Task: estimate the PBEsol ΔSCF on r2SCAN geometries result for N on Se's site next to Re on W's site in 2H-WSe2 (P63/mmc) (2H polytype, at the measured lattice, charge 0, atom: Re with 1 N at 2.03 Å and 5 Se at 2.51 to 2.53 Å, part of the defect) (remark: such values missed their lab check, which had only other elements; the frozen core may make Re's shifts too large).
Answer: Re 4f XPS chemical shift vs. Re on the W site (q = +1) -0.23 eV

Q: What does r2SCAN ΔSCF give for Re on Mo's site next to interstitial H in 2H-MoS2 (P63/mmc) (2H polytype, at the measured lattice, charge 0, atom: Re with 6 S at 2.33 to 2.87 Å, part of the defect) (remark: such values missed their lab check, which had only other elements; the frozen core may make Re's shifts too large)?
A: The Re 4f XPS chemical shift vs. Re on the Mo site (q = +1) is -1.35 eV, the Re 4f BE shift due to initial-state effects, relative to the Re-on-Mo defect at q = +1 is -1.31 eV and the final-state relaxation contribution to the Re 4f BE shift (reference: Re on the Mo sublattice at charge +1) is -0.04 eV.